Simulation summary

With HSE06 hybrid DFT, we obtain for S incorporated on the O sublattice (SO) (site 2 of 6) in LaTiNbO₆ (space group C2) (1/24 substitution) (remark: doubtful: the cells may differ in a second way, such as a distortion that only some of them made, so their differences needn't come from the stated change) a ΔE_sub of 3.27 eV.
With HSE06 hybrid DFT, we obtain for Li incorporated on the Cu sublattice (LiCu) in CaLaCuTe₃ (space group Cmcm) (1/6 substitution) (remark: doubtful: it includes the strain energy of another functional's geometry) a ΔE_sub of -1.19 eV.
Calculations on F incorporated on the O sublattice (FO) in Ca₄AsBiO (space group I4mm) (1/5 substitution) with r2SCAN meta-GGA yield a ΔE_sub of 1.07 eV.
With DFT (PBEsol), we obtain for Ga incorporated on the Si sublattice (GaSi) (site 1 of 2) in Hf₂MoPtSi₂ (space group Pmc2₁) (1/8 substitution) a ΔE_sub of 0.94 eV.
Calculations on Ge incorporated on the Bi sublattice (GeBi) in YBiO₃ (space group C2/c) (1/8 substitution) with HSE06 hybrid DFT yield a ΔE_sub of 0.28 eV.
Calculations on Se incorporated on the P sublattice (SeP) in gallium phosphide (GaP) (space group P4₂/mnm) (1/16 substitution) with HSE06 hybrid DFT (remark: doubtful: it includes the strain energy of another functional's geometry) yield a ΔE_sub of 0.88 eV.
Calculations on P incorporated on the N sublattice (PN) (next to 3 Ga and 3 In) in Sc₃In₂GaN₆ (space group P3̄m1) (1/18 substitution) with r2SCAN meta-GGA yield a ΔE_sub of 1.05 eV.
With SOGGA11, we obtain for Se incorporated on the B sublattice (SeB) in Sc₂Rh₅ZnB₂ (space group P4/mbm) (1/8 substitution) (remark: doubtful: it includes the strain energy of another functional's geometry) a ΔE_sub of 1.13 eV.
With HSE06 hybrid DFT, we obtain for As substituting for N (next to 1 P) in Zn2PN3 (space group Cmc21) (1 in 18) a ΔE_sub of 3.35 eV.
Calculations on Ta substituting for Zn in ZnTe (space group F-43m) (1 in 16) with DFT-LDA (remark: doubtful: it includes the strain energy of another functional's geometry) yield a ΔE_sub of 3.87 eV.
With r2SCAN+SOC, we obtain for W incorporated on the Ta sublattice (WTa) in TaIrSi (space group Pnma) (1/8 substitution) (remark: doubtful: it includes the strain energy of another functional's geometry) a ΔE_sub of 1.55 eV.
With DFT (PBEsol), we obtain for Ta incorporated on the Hf sublattice (TaHf) in HfNi₂ZnAl₄ (space group I4/mmm) (1/4 substitution) a ΔE_sub of 0.45 eV.
Calculations on Si substituting for Ga in CaRh2GaGe (space group I4mm) (1 in 5) with PET-OMAD-S (machine-learned potential) yield a ΔE_sub of -0.84 eV.
With OFR2, we obtain for Cu incorporated on the Ag sublattice (CuAg) in Ca₂Ag₆Zn (space group P3̄m1) (1/18 substitution) (remark: doubtful: it includes the strain energy of another functional's geometry) a ΔE_sub of 0.29 eV.
With GAM, we obtain for Gd incorporated on the Y sublattice (Gd_Y) in scheelite-type yttrium orthovanadate (1/4 substitution) a ΔE_sub of 0.11 eV.
With SevenNet-0 (machine-learned potential), we obtain for Ru substituting for In in YInO3 (space group P63cm) (1 in 6) a ΔE_sub of 2.93 eV.
Calculations on Co substituting for V (site 1 of 3) in V5S8 (space group C2/m) (1 in 10) with r2SCAN meta-GGA yield a ΔE_sub of 1.81 eV.
With MACE-MPA-0 (machine-learned potential), we obtain for S incorporated on the As sublattice (SAs) (next to 4 Ga) in InGa₂P₂As (space group Pmm2) (1/4 substitution) a ΔE_sub of -0.23 eV.
With PET-OMat-S (machine-learned potential), we obtain for As substituting for Pt in Pt2Al3 (space group P-3m1) (1 in 18) a ΔE_sub of 3.14 eV.
Calculations on Si incorporated on the In sublattice (SiIn) in Hf₄In₂BN (space group P3̄m1) (1/8 substitution) with PET-OMat-S (machine-learned potential) yield a ΔE_sub of 0.07 eV.
Calculations on Ni incorporated on the Ir sublattice (NiIr) in Ir₃Sn₇ (space group Im3̄m) (1/12 substitution) with SevenNet-0 (machine-learned potential) yield a ΔE_sub of 0.32 eV.
With DFT (PBEsol), we obtain for Cd substituting for Cu in CaCuAs (space group P31m) (1 in 9) a ΔE_sub of 0.61 eV.
With DFT (PBEsol), we obtain for Zr incorporated on the Sc sublattice (ZrSc) (next to 3 Ge, 10 Sc and 2 Te) in Sc₁₀Ge₃Te₃ (space group P6̄2m) (1/20 substitution) a ΔE_sub of 0.16 eV.
With SCAN+rVV10, we obtain for Au incorporated on the Pt sublattice (AuPt) in MgLaPtGe₂ (space group I4̄m2) (1/5 substitution) (remark: doubtful: it includes the strain energy of another functional's geometry) a ΔE_sub of 0.77 eV.
With MACE-MPA-0 (machine-learned potential), we obtain for a Pd substitutional (PdW) in tungsten (W) (space group Im3̄m) (1/32 substitution) a ΔE_sub of 1.23 eV.
With r2SCAN meta-GGA, we obtain for Al incorporated on the B sublattice (AlB) (site 1 of 6) in B₈N₃P₄As (space group Pmm2) (1/32 substitution) a ΔE_sub of 0.08 eV.
Calculations on Bi incorporated on the Sn sublattice (BiSn) in chalcopyrite cadmium tin arsenide (1/8 substitution) with r2SCAN meta-GGA yield a ΔE_sub of 1.15 eV.
With HSE06 hybrid DFT, we obtain for Ge incorporated on the C sublattice (GeC) in aluminum tetraoxycarbide (Al₄CO₄) (space group Cmc2₁) (1/6 substitution) (remark: doubtful: it includes the strain energy of another functional's geometry) a ΔE_sub of 2.84 eV.
Calculations on Zn incorporated on the In sublattice (ZnIn) (site 1 of 6) in In₆N₃PAs₂ (space group P3m1) (1/18 substitution) with DFT (PBEsol) yield a ΔE_sub of -0.28 eV.
With HSE06 hybrid DFT, we obtain for Ge incorporated on the Al sublattice (GeAl) in Sr₃TaAl₂O₉ (space group P3̄m1) (1/6 substitution) a ΔE_sub of 1.14 eV.
With PET-OMat-S (machine-learned potential), we obtain for Pb incorporated on the Si sublattice (PbSi) in magnesium metasilicate post-perovskite (space group Cmcm) (1/6 substitution) a ΔE_sub of 6.97 eV.
Calculations on N substituting for O (6-fold site) in Ac2O3 (space group P-3m1) (1 in 27) with r2SCAN+D3(BJ)-ATM yield a ΔE_sub of 5.27 eV.